{"formula": "intermetallic Ni₂CuIn", "sg": "No. 123", "xc": "HSE06", "theoretical energy gap [eV]": 0.0}
{"formula": "Sn3Si3N8", "sg": "C2", "case": "+0.5% uniaxial strain along [001]", "xc": "evGW0@r2SCAN", "theoretical energy gap [eV]": 2.9}